Relaxed structures from a DFT study of an O dangling bond (backed by one Al) near the interface of amorphous Al2O3 on monolayer MoS2

They can include metastable forms and reference structures, such as a clean host or a free molecule. Learned potentials proposed many of the starting structures, and made any amorphous part.

A reaction's end (Al60H10Mo16O94S32), relaxed in r2SCAN+rVV10:
212
Lattice="12.6898 0 0 0 10.9897 0 0 0 19.6064" pbc="T T T"
S 0.704 1.504 1.649
S 3.896 1.495 1.564
S 7.073 1.494 1.572
S 10.244 1.494 1.583
S 2.314 4.24 1.591
S 5.485 4.234 1.568
S 8.66 4.238 1.572
S 11.839 4.242 1.571
S 0.741 6.977 1.574
S 3.908 6.976 1.557
S 7.073 6.983 1.57
S 10.235 6.997 1.572
S 2.315 9.73 1.562
S 5.489 9.735 1.563
S 8.659 9.738 1.573
S 11.796 9.742 1.603
Mo 2.32 0.574 3.129
Mo 5.482 0.577 3.124
Mo 8.653 0.576 3.136
Mo 3.902 3.321 3.135
Mo 7.071 3.324 3.132
Mo 10.25 3.333 3.134
Mo 2.325 6.076 3.129
Mo 5.485 6.063 3.126
Mo 8.659 6.068 3.128
Mo 11.832 6.081 3.119
Mo 0.715 8.815 3.117
Mo 3.91 8.806 3.115
Mo 7.075 8.822 3.124
Mo 10.231 8.821 3.148
Mo 11.815 0.572 3.157
Mo 0.73 3.346 3.162
S 2.314 9.706 4.646
S 0.727 1.493 4.701
S 3.899 1.483 4.682
S 7.064 1.493 4.691
S 10.237 1.503 4.696
S 5.485 4.235 4.691
S 8.659 4.239 4.694
S 2.328 4.262 4.698
S 11.831 4.274 4.676
S 0.73 6.992 4.685
S 3.909 6.986 4.687
S 7.069 6.988 4.676
S 10.241 6.985 4.687
S 5.484 9.733 4.679
S 8.646 9.737 4.701
S 11.83 9.724 4.702
H 1.883 10.706 6.563
H 8.24 7.044 6.757
H 8.942 2.184 7.101
H 3.147 2.379 7.306
O 2.173 2.689 7.346
O 11.263 3.587 7.336
O 2.195 10.971 7.439
O 10.473 9.21 7.622
O 11.585 6.649 7.674
O 8.45 6.954 7.701
O 12.258 0.711 7.806
O 9.348 1.725 7.843
O 4.64 2.102 7.764
O 0.681 8.96 7.831
O 6.579 4.615 7.998
O 1 5.398 8.031
O 3.786 4.849 8.085
Al 11.928 4.959 8.105
Al 1.253 1.377 8.21
Al 11.149 2.09 8.152
Al 10.158 7.617 8.165
Al 11.922 9.936 8.186
Al 0.702 7.205 8.267
O 2.658 7.633 8.283
Al 5.18 3.667 8.387
Al 2.448 9.436 8.44
O 4.468 9.951 8.411
Al 2.129 4.118 8.451
Al 7.056 6.136 8.592
O 5.547 7.196 8.563
Al 5.074 0.671 8.678
Al 3.887 6.477 8.742
O 6.741 1.139 9.111
O 0.419 2.829 9.189
Al 8.455 1.468 9.38
Al 5.455 8.79 9.352
O 2.282 1.166 9.646
O 11.499 4.907 9.838
O 10.799 1.993 9.919
O 10.036 7.298 9.874
O 0.177 7.377 9.977
O 11.944 9.966 9.974
O 9.286 0.105 10.133
O 2.552 3.826 10.14
O 5.18 3.452 10.182
O 6.818 9.413 10.221
O 2.093 9.71 10.21
O 7.531 6.258 10.295
O 4.779 0.602 10.491
O 3.63 6.227 10.502
Al 1.542 2.448 10.631
O 7.942 2.64 10.62
Al 11.706 3.349 10.651
Al 11.462 6.483 10.731
Al 11.148 0.351 10.787
Al 6.124 1.986 10.848
Al 3.046 0.203 10.936
O 4.582 8.629 10.875
Al 0.508 8.918 10.876
Al 3.92 4.517 11.093
Al 8.16 10.17 11.065
Al 8.864 7.217 11.293
O 0.089 0.97 11.373
Al 3.351 7.621 11.619
Al 5.555 10.016 11.732
O 0.417 3.305 11.817
Al 6.765 5.682 11.767
O 9.097 8.905 11.822
O 6.984 0.248 11.976
Al 8.768 3.195 12.043
O 10.484 3.604 12.008
O 2.539 1.734 12.125
O 10.168 6.302 12.08
O 1.691 8.004 12.119
O 12.499 5.771 12.226
O 5.246 5.036 12.272
O 11.979 8.488 12.284
O 3.832 10.407 12.412
O 10.563 10.908 12.475
O 5.794 2.35 12.613
O 2.8 4.452 12.622
O 7.637 4.388 12.666
O 7.668 6.871 12.72
Al 0.683 1.604 12.895
Al 10.482 9.191 12.999
Al 0.931 4.499 13.071
Al 10.875 5.013 13.07
Al 0.389 7.24 13.106
O 8.75 1.879 13.186
O 6.135 9.094 13.174
O 3.938 7.198 13.304
Al 7.012 1.32 13.605
Al 3.139 2.775 13.6
Al 10.25 1.128 13.688
Al 6.015 3.891 13.674
O 1.346 0.103 13.787
Al 3.081 10.893 13.867
Al 3.311 5.665 14.003
O 11.934 1.619 14.07
O 1.408 2.926 14.118
Al 8.039 5.806 14.086
O 1.482 5.95 14.123
Al 4.839 8.463 14.155
O 12.112 4.417 14.284
O 9.573 4.886 14.295
O 9.394 8.732 14.44
O 4.267 3.957 14.468
O 3.677 1.366 14.649
O 12.008 7.221 14.635
Al 7.418 9.213 14.739
O 6.81 2.693 14.808
O 6.486 5.329 14.791
O 6.879 10.978 14.787
O 3.582 9.559 14.926
O 11.651 9.823 14.88
Al 0.186 0.043 15.092
O 9.713 0.508 15.198
Al 12.529 2.907 15.369
O 5.958 8.313 15.488
Al 12.686 5.715 15.635
O 8.399 6.655 15.694
Al 10.071 7.197 15.714
O 3.574 5.939 15.804
Al 9.852 4.424 16.02
Al 12.474 8.453 15.953
Al 9.962 9.871 15.994
O 10.741 2.895 16.209
Al 4.365 4.407 16.232
O 1.067 9.716 16.222
O 0.44 1.374 16.25
Al 4.02 1.516 16.401
O 10.951 5.749 16.382
O 8.182 9.699 16.412
O 0.617 4.192 16.456
Al 2.811 9.602 16.508
Al 7.005 0.098 16.629
Al 6.965 2.833 16.575
Al 7.036 5.593 16.578
O 0.912 7.083 16.564
Al 9.792 1.474 16.665
O 10.824 8.424 16.731
O 3.294 3.095 16.81
O 8.279 4.213 16.765
O 5.677 1.397 16.872
O 5.851 4.169 17.038
O 8.103 1.516 17.127
Al 2.571 6.692 17.099
O 2.951 0.278 17.191
Al 5.508 8.154 17.181
O 3.573 8.215 17.318
O 10.528 0.075 17.455
Al 1.9 3.899 17.609
Al 1.294 0.852 17.676
O 6.267 6.73 17.668
O 5.883 9.869 17.672
H 11.271 10.954 18.072
O 2.525 5.376 18.207
H 5.368 10.314 18.353
O 1.447 2.434 18.541
H 11.914 8.154 18.644
H 0.413 9.942 18.834
O 0.345 10.894 18.754
H 12.565 7.927 18.934
H 1.08 2.412 19.443

A reaction's end (Al60H10Mo16O94S32), relaxed in r2SCAN+rVV10:
212
Lattice="12.6898 0 0 0 10.9897 0 0 0 19.6064" pbc="T T T"
S 0.659 1.539 1.644
S 3.853 1.529 1.56
S 7.029 1.528 1.567
S 10.199 1.527 1.576
S 2.269 4.272 1.589
S 5.44 4.268 1.565
S 8.615 4.272 1.567
S 11.795 4.275 1.565
S 0.699 7.008 1.569
S 3.864 7.009 1.554
S 7.029 7.016 1.567
S 10.191 7.03 1.566
S 2.273 9.762 1.557
S 5.445 9.767 1.56
S 8.613 9.771 1.568
S 11.752 9.775 1.595
Mo 2.275 0.608 3.123
Mo 5.439 0.61 3.12
Mo 8.609 0.61 3.13
Mo 3.857 3.354 3.132
Mo 7.027 3.358 3.128
Mo 10.205 3.366 3.128
Mo 2.281 6.108 3.127
Mo 5.441 6.097 3.123
Mo 8.615 6.102 3.123
Mo 11.788 6.114 3.113
Mo 0.671 8.847 3.11
Mo 3.867 8.839 3.111
Mo 7.031 8.855 3.121
Mo 10.188 8.855 3.142
Mo 11.772 0.606 3.15
Mo 0.685 3.379 3.159
S 2.268 9.739 4.638
S 0.683 1.525 4.697
S 3.855 1.516 4.677
S 7.02 1.526 4.687
S 10.193 1.536 4.688
S 2.283 4.294 4.696
S 5.441 4.268 4.688
S 8.615 4.272 4.689
S 11.784 4.308 4.671
S 0.685 7.025 4.679
S 3.865 7.019 4.684
S 7.026 7.021 4.675
S 10.199 7.019 4.681
S 5.44 9.767 4.676
S 8.603 9.771 4.696
S 11.787 9.757 4.695
H 1.908 10.697 6.564
H 8.261 7.043 6.757
H 8.967 2.16 7.095
H 3.168 2.373 7.305
O 2.195 2.683 7.344
O 11.291 3.577 7.334
O 2.219 10.964 7.44
O 10.494 9.203 7.625
O 11.605 6.641 7.673
O 8.47 6.948 7.7
O 12.282 0.703 7.808
O 9.373 1.715 7.846
O 4.662 2.094 7.763
O 0.702 8.953 7.831
O 6.6 4.608 7.997
O 1.021 5.392 8.03
O 3.807 4.842 8.085
Al 11.95 4.952 8.103
Al 1.278 1.37 8.211
Al 11.174 2.082 8.154
Al 10.179 7.609 8.164
Al 11.944 9.928 8.188
Al 0.724 7.199 8.267
O 2.68 7.626 8.284
Al 5.201 3.66 8.387
Al 2.471 9.43 8.442
O 4.491 9.944 8.413
Al 2.15 4.11 8.451
Al 7.077 6.129 8.591
O 5.568 7.189 8.563
Al 5.096 0.664 8.679
Al 3.909 6.47 8.742
O 6.764 1.132 9.111
O 0.443 2.822 9.19
Al 8.479 1.46 9.381
Al 5.477 8.782 9.353
O 2.307 1.159 9.646
O 11.522 4.899 9.837
O 10.824 1.986 9.92
O 10.058 7.289 9.874
O 0.199 7.37 9.977
O 11.966 9.958 9.975
O 9.309 0.099 10.135
O 2.575 3.82 10.14
O 5.202 3.445 10.182
O 6.841 9.405 10.222
O 2.115 9.704 10.212
O 7.554 6.25 10.294
O 4.802 0.595 10.492
O 3.653 6.22 10.503
Al 1.566 2.441 10.632
O 7.965 2.633 10.621
Al 11.73 3.343 10.652
Al 11.485 6.475 10.73
Al 11.171 0.344 10.788
Al 6.147 1.979 10.848
Al 3.07 0.196 10.937
O 4.606 8.623 10.877
Al 0.531 8.911 10.877
Al 3.943 4.51 11.093
Al 8.183 10.163 11.066
Al 8.887 7.209 11.293
O 0.113 0.963 11.375
Al 3.374 7.613 11.62
Al 5.579 10.009 11.733
O 0.44 3.298 11.818
Al 6.789 5.674 11.767
O 9.12 8.897 11.821
O 7.008 0.24 11.977
Al 8.791 3.188 12.044
O 10.508 3.597 12.009
O 2.563 1.727 12.127
O 10.191 6.295 12.08
O 1.715 7.996 12.119
O 12.523 5.764 12.226
O 5.269 5.029 12.273
O 12.003 8.481 12.286
O 3.855 10.4 12.413
O 10.587 10.901 12.476
O 5.818 2.343 12.613
O 2.824 4.445 12.623
O 7.661 4.381 12.667
O 7.691 6.864 12.719
Al 0.707 1.597 12.896
Al 10.504 9.183 12.998
Al 0.955 4.493 13.072
Al 10.899 5.006 13.07
Al 0.413 7.234 13.107
O 8.774 1.871 13.187
O 6.159 9.087 13.175
O 3.962 7.191 13.305
Al 7.036 1.313 13.605
Al 3.163 2.768 13.601
Al 10.274 1.121 13.689
Al 6.04 3.883 13.675
O 1.37 0.097 13.789
Al 3.106 10.886 13.869
Al 3.335 5.658 14.004
O 11.958 1.612 14.072
O 1.432 2.92 14.119
Al 8.063 5.799 14.086
O 1.506 5.943 14.124
Al 4.863 8.457 14.157
O 12.136 4.411 14.285
O 9.597 4.879 14.295
O 9.419 8.725 14.441
O 4.291 3.95 14.469
O 3.702 1.359 14.65
O 12.033 7.215 14.636
Al 7.443 9.206 14.74
O 6.835 2.686 14.809
O 6.511 5.322 14.791
O 6.904 10.971 14.788
O 3.606 9.552 14.928
O 11.676 9.818 14.885
Al 0.211 0.038 15.095
O 9.738 0.502 15.2
Al 12.554 2.901 15.37
O 5.982 8.307 15.489
Al 0.021 5.709 15.636
O 8.423 6.648 15.694
Al 10.095 7.191 15.715
O 3.599 5.933 15.805
Al 9.876 4.418 16.02
Al 12.499 8.447 15.957
Al 9.988 9.865 15.995
O 10.766 2.889 16.211
Al 4.39 4.4 16.233
O 1.091 9.71 16.227
O 0.466 1.369 16.252
Al 4.045 1.509 16.403
O 10.976 5.743 16.383
O 8.208 9.692 16.413
O 0.641 4.186 16.457
Al 2.836 9.596 16.511
Al 7.03 0.091 16.63
Al 6.99 2.826 16.575
Al 7.061 5.586 16.578
O 0.936 7.077 16.567
Al 9.817 1.467 16.666
O 10.848 8.416 16.733
O 3.319 3.089 16.811
O 8.304 4.207 16.765
O 5.702 1.39 16.873
O 5.875 4.162 17.038
O 8.128 1.51 17.129
Al 2.596 6.686 17.099
O 2.976 0.272 17.194
Al 5.533 8.148 17.183
O 3.598 8.209 17.32
O 10.553 0.069 17.458
Al 1.926 3.894 17.61
Al 1.321 0.848 17.678
O 6.292 6.723 17.668
O 5.909 9.861 17.675
H 11.299 10.953 18.072
O 2.552 5.37 18.207
H 5.396 10.306 18.358
O 1.478 2.429 18.545
H 11.952 8.209 18.633
H 0.424 9.947 18.84
O 0.363 10.9 18.758
H 12.601 7.979 18.924
H 1.084 2.411 19.436

A reaction's end (Al60H10Mo16O94S32), relaxed in HSE06+D3(BJ):
212
Lattice="12.6898 0 0 0 10.9897 0 0 0 19.6064" pbc="T T T"
S 3.882 1.575 1.611
S 7.056 1.574 1.619
S 10.226 1.573 1.626
S 2.296 4.318 1.637
S 5.467 4.314 1.618
S 8.642 4.317 1.619
S 11.822 4.321 1.618
S 0.725 7.055 1.62
S 3.891 7.054 1.61
S 7.055 7.061 1.621
S 10.218 7.074 1.619
S 2.3 9.807 1.61
S 5.472 9.813 1.612
S 8.641 9.816 1.62
S 11.782 9.817 1.643
S 0.69 1.587 1.681
Mo 11.816 6.158 3.146
Mo 0.699 8.893 3.143
Mo 3.893 8.885 3.145
Mo 2.302 0.655 3.15
Mo 5.465 0.656 3.152
Mo 8.637 0.655 3.16
Mo 11.801 0.651 3.174
Mo 0.712 3.423 3.186
Mo 3.883 3.4 3.162
Mo 7.054 3.403 3.16
Mo 10.233 3.411 3.16
Mo 5.467 6.142 3.158
Mo 8.643 6.146 3.156
Mo 2.307 6.153 3.159
Mo 7.058 8.902 3.154
Mo 10.217 8.9 3.172
S 2.294 9.79 4.649
S 0.709 1.569 4.7
S 3.88 1.562 4.686
S 7.048 1.571 4.697
S 10.223 1.579 4.695
S 2.308 4.336 4.706
S 5.467 4.312 4.699
S 8.644 4.316 4.7
S 11.813 4.352 4.683
S 0.711 7.07 4.691
S 3.889 7.064 4.697
S 7.054 7.067 4.686
S 10.228 7.064 4.691
S 5.467 9.813 4.688
S 8.632 9.818 4.706
S 11.815 9.805 4.703
H 1.925 10.691 6.576
H 8.234 7.042 6.771
H 8.931 2.109 7.09
H 3.15 2.355 7.333
O 11.289 3.551 7.336
O 2.183 2.661 7.365
O 2.189 10.942 7.468
O 10.492 9.169 7.64
O 11.593 6.605 7.682
O 8.45 6.932 7.706
O 12.262 0.684 7.82
O 9.348 1.693 7.846
O 4.65 2.082 7.778
O 0.683 8.924 7.846
O 6.568 4.604 8.005
O 1.009 5.37 8.044
Al 11.146 2.058 8.145
O 3.785 4.828 8.099
Al 11.944 4.917 8.115
Al 1.253 1.355 8.227
Al 10.172 7.577 8.169
Al 11.932 9.906 8.2
Al 0.7 7.171 8.278
O 2.658 7.609 8.299
Al 5.18 3.648 8.399
O 4.476 9.938 8.411
Al 2.135 4.09 8.466
Al 2.435 9.407 8.457
Al 7.051 6.119 8.596
O 5.543 7.178 8.57
Al 5.081 0.652 8.688
Al 3.886 6.454 8.754
O 6.747 1.121 9.122
O 0.433 2.809 9.201
Al 8.465 1.443 9.388
Al 5.443 8.772 9.351
O 2.278 1.141 9.661
O 11.508 4.863 9.841
O 10.796 1.964 9.906
O 10.04 7.249 9.872
O 0.17 7.345 9.981
O 11.958 9.948 9.984
O 9.287 0.077 10.135
O 2.567 3.798 10.148
O 5.189 3.431 10.187
O 6.803 9.399 10.219
O 2.087 9.688 10.22
O 7.529 6.236 10.295
O 4.782 0.578 10.494
O 3.633 6.203 10.51
Al 1.552 2.429 10.641
O 7.955 2.619 10.615
Al 11.725 3.301 10.649
Al 11.463 6.437 10.725
Al 11.151 0.331 10.783
Al 6.14 1.965 10.841
Al 3.05 0.176 10.935
O 4.571 8.613 10.87
Al 0.506 8.881 10.878
Al 3.931 4.494 11.093
Al 8.155 10.142 11.055
Al 8.871 7.18 11.287
O 0.068 0.986 11.37
Al 3.347 7.601 11.614
Al 5.556 10.006 11.712
O 0.433 3.293 11.817
Al 6.773 5.657 11.765
O 9.096 8.873 11.798
O 6.991 0.227 11.962
Al 8.781 3.169 12.037
O 10.498 3.567 11.998
O 2.54 1.708 12.13
O 10.174 6.268 12.073
O 1.687 7.971 12.108
O 12.499 5.741 12.219
O 5.255 5.015 12.267
O 11.982 8.462 12.281
O 3.833 10.387 12.405
O 10.569 10.876 12.463
O 5.814 2.328 12.597
O 2.808 4.427 12.62
O 7.648 4.362 12.649
O 7.68 6.84 12.71
Al 0.684 1.593 12.891
Al 10.477 9.159 12.97
Al 0.937 4.479 13.069
Al 10.888 4.977 13.052
Al 0.386 7.209 13.091
O 6.14 9.078 13.147
O 8.765 1.849 13.17
O 3.937 7.184 13.294
Al 7.027 1.301 13.58
Al 3.133 2.759 13.595
Al 10.262 1.098 13.67
Al 6.025 3.862 13.655
O 1.342 0.087 13.771
Al 3.076 10.888 13.847
Al 3.318 5.644 13.982
O 11.937 1.597 14.061
O 1.408 2.908 14.111
Al 8.056 5.765 14.063
O 1.487 5.93 14.102
Al 4.837 8.464 14.122
O 12.119 4.395 14.273
O 9.584 4.842 14.269
O 4.278 3.929 14.447
O 9.404 8.71 14.413
O 3.674 1.351 14.633
O 12.01 7.198 14.618
Al 7.418 9.199 14.707
O 6.822 2.667 14.782
O 6.502 5.297 14.766
O 6.886 10.958 14.755
O 3.584 9.553 14.9
O 11.659 9.806 14.877
Al 0.191 0.024 15.079
O 9.721 0.483 15.175
Al 12.528 2.886 15.356
O 5.959 8.303 15.448
Al 12.687 5.693 15.617
O 8.421 6.615 15.66
Al 10.085 7.172 15.681
O 3.576 5.904 15.778
Al 12.476 8.433 15.932
Al 9.856 4.401 15.993
Al 9.969 9.845 15.961
O 0.443 1.353 16.235
O 10.74 2.871 16.191
Al 4.376 4.38 16.203
O 1.073 9.693 16.201
Al 4.024 1.494 16.381
O 0.618 4.17 16.438
O 10.955 5.724 16.355
O 8.186 9.679 16.371
Al 6.971 2.807 16.543
Al 7.046 5.562 16.543
O 0.912 7.061 16.54
Al 2.813 9.583 16.478
Al 7.011 0.076 16.59
Al 9.792 1.448 16.636
O 8.285 4.185 16.738
O 10.825 8.397 16.705
O 5.681 1.369 16.84
O 3.306 3.075 16.788
O 5.859 4.141 17.008
O 8.104 1.491 17.095
Al 2.572 6.666 17.063
Al 5.513 8.129 17.136
O 2.952 0.257 17.167
O 3.576 8.19 17.274
O 10.52 0.055 17.435
Al 1.91 3.879 17.579
O 6.273 6.706 17.615
O 5.896 9.834 17.642
Al 1.301 0.835 17.657
H 11.272 10.948 18.037
O 2.526 5.357 18.173
H 5.413 10.263 18.351
O 1.468 2.417 18.522
H 11.891 8.164 18.641
O 0.343 10.902 18.741
H 0.407 9.955 18.848
H 12.521 7.951 18.983
H 1.098 2.397 19.418

A reaction's end (Al60H10Mo16O94S32), relaxed in HSE06+D3(BJ):
212
Lattice="12.6898 0 0 0 10.9897 0 0 0 19.6064" pbc="T T T"
S 3.888 1.581 1.61
S 7.062 1.58 1.618
S 10.233 1.579 1.625
S 2.303 4.324 1.636
S 5.474 4.32 1.616
S 8.649 4.323 1.618
S 11.829 4.327 1.616
S 0.732 7.06 1.619
S 3.897 7.059 1.609
S 7.062 7.067 1.619
S 10.225 7.08 1.618
S 2.307 9.813 1.609
S 5.479 9.819 1.61
S 8.648 9.822 1.618
S 11.789 9.823 1.641
S 0.697 1.593 1.679
Mo 2.309 0.661 3.149
Mo 11.823 6.164 3.144
Mo 0.706 8.898 3.141
Mo 3.9 8.89 3.143
Mo 5.472 0.662 3.15
Mo 8.644 0.661 3.158
Mo 11.808 0.657 3.173
Mo 0.719 3.429 3.185
Mo 3.89 3.406 3.16
Mo 7.061 3.409 3.158
Mo 10.24 3.417 3.158
Mo 5.474 6.148 3.156
Mo 2.313 6.158 3.158
Mo 8.65 6.152 3.155
Mo 7.065 8.908 3.152
Mo 10.223 8.906 3.17
S 2.301 9.795 4.647
S 0.716 1.575 4.699
S 3.887 1.567 4.684
S 7.055 1.577 4.695
S 10.23 1.585 4.693
S 2.315 4.341 4.705
S 5.474 4.318 4.697
S 8.651 4.322 4.699
S 11.82 4.357 4.682
S 0.718 7.076 4.689
S 3.896 7.07 4.696
S 7.061 7.073 4.685
S 10.234 7.07 4.69
S 5.474 9.819 4.687
S 8.639 9.823 4.704
S 11.821 9.811 4.701
H 1.936 10.693 6.574
H 8.242 7.045 6.77
H 8.941 2.11 7.089
H 3.159 2.356 7.331
O 11.297 3.552 7.335
O 2.192 2.663 7.363
O 2.198 10.943 7.466
O 10.501 9.17 7.638
O 11.602 6.607 7.68
O 8.459 6.934 7.705
O 12.271 0.685 7.818
O 9.357 1.694 7.845
O 4.659 2.083 7.777
O 0.692 8.926 7.845
O 6.577 4.606 8.003
O 1.017 5.371 8.043
Al 11.155 2.06 8.145
O 3.794 4.83 8.098
Al 11.953 4.919 8.114
Al 1.262 1.356 8.226
Al 10.18 7.579 8.167
Al 11.941 9.908 8.198
Al 0.709 7.173 8.277
O 2.667 7.61 8.297
Al 5.189 3.65 8.397
O 4.485 9.939 8.409
Al 2.144 4.091 8.464
Al 2.443 9.409 8.456
Al 7.06 6.12 8.595
O 5.552 7.18 8.569
Al 5.09 0.654 8.687
Al 3.895 6.456 8.752
O 6.756 1.122 9.121
O 0.441 2.81 9.199
Al 8.474 1.444 9.387
Al 5.452 8.773 9.35
O 2.287 1.142 9.66
O 11.517 4.865 9.839
O 10.805 1.966 9.905
O 10.049 7.251 9.87
O 0.178 7.347 9.98
O 11.966 9.949 9.983
O 9.296 0.079 10.134
O 2.575 3.799 10.146
O 5.197 3.432 10.185
O 6.812 9.4 10.218
O 2.095 9.69 10.218
O 7.538 6.237 10.293
O 4.791 0.58 10.492
O 3.642 6.204 10.508
Al 1.561 2.43 10.639
O 7.964 2.621 10.614
Al 11.733 3.303 10.647
Al 11.471 6.439 10.724
Al 11.159 0.332 10.782
Al 6.149 1.967 10.84
Al 3.059 0.178 10.933
O 4.58 8.614 10.868
Al 0.515 8.883 10.876
Al 3.94 4.495 11.092
Al 8.164 10.144 11.054
Al 8.88 7.182 11.286
O 0.077 0.987 11.368
Al 3.356 7.602 11.613
Al 5.565 10.007 11.711
O 0.441 3.294 11.816
Al 6.782 5.658 11.763
O 9.105 8.875 11.798
O 7 0.229 11.961
Al 8.79 3.171 12.036
O 10.506 3.569 11.997
O 2.548 1.71 12.129
O 10.183 6.27 12.071
O 1.696 7.973 12.106
O 12.508 5.743 12.217
O 5.263 5.017 12.265
O 11.991 8.464 12.279
O 3.842 10.388 12.403
O 10.577 10.877 12.462
O 5.823 2.329 12.596
O 2.817 4.428 12.618
O 7.656 4.364 12.648
O 7.689 6.841 12.709
Al 0.693 1.595 12.89
Al 10.487 9.161 12.97
Al 0.945 4.481 13.067
Al 10.896 4.979 13.051
Al 0.395 7.211 13.09
O 6.148 9.079 13.146
O 8.773 1.851 13.168
O 3.946 7.186 13.292
Al 7.035 1.303 13.579
Al 3.142 2.76 13.594
Al 10.27 1.1 13.669
Al 6.033 3.863 13.654
O 1.351 0.089 13.77
Al 3.085 10.89 13.846
Al 3.327 5.645 13.981
O 11.946 1.599 14.059
O 1.417 2.909 14.11
Al 8.064 5.766 14.062
O 1.495 5.932 14.1
Al 4.845 8.465 14.121
O 12.127 4.396 14.271
O 9.592 4.843 14.267
O 4.286 3.931 14.446
O 9.413 8.71 14.413
O 3.683 1.353 14.632
O 12.02 7.2 14.616
Al 7.426 9.2 14.706
O 6.83 2.668 14.781
O 6.51 5.298 14.765
O 6.894 10.96 14.754
O 3.591 9.554 14.899
O 11.667 9.807 14.874
Al 0.199 0.026 15.077
O 9.729 0.484 15.173
Al 12.537 2.887 15.355
O 5.967 8.304 15.447
Al 0.005 5.695 15.615
O 8.429 6.616 15.659
Al 10.092 7.175 15.68
O 3.584 5.905 15.776
Al 12.484 8.434 15.93
Al 9.864 4.404 15.992
Al 9.977 9.847 15.96
O 0.451 1.355 16.233
O 10.748 2.873 16.189
Al 4.384 4.382 16.202
O 1.08 9.695 16.201
Al 4.032 1.495 16.379
O 0.626 4.172 16.436
O 10.963 5.727 16.353
O 8.194 9.68 16.37
Al 6.979 2.809 16.541
Al 7.054 5.563 16.542
O 0.921 7.063 16.539
Al 2.821 9.585 16.477
Al 7.019 0.078 16.589
Al 9.8 1.45 16.634
O 8.293 4.187 16.736
O 10.834 8.399 16.703
O 5.689 1.371 16.839
O 3.314 3.076 16.786
O 5.868 4.142 17.007
O 8.112 1.493 17.093
Al 2.58 6.667 17.062
Al 5.521 8.13 17.135
O 2.96 0.258 17.165
O 3.584 8.191 17.272
O 10.528 0.057 17.433
Al 1.918 3.881 17.578
O 6.281 6.708 17.614
O 5.905 9.835 17.642
Al 1.309 0.837 17.656
H 11.28 10.951 18.037
O 2.534 5.358 18.172
H 5.421 10.264 18.35
O 1.477 2.419 18.521
H 11.896 8.162 18.642
O 0.352 10.903 18.742
H 0.412 9.956 18.842
H 12.527 7.946 18.981
H 1.107 2.399 19.416
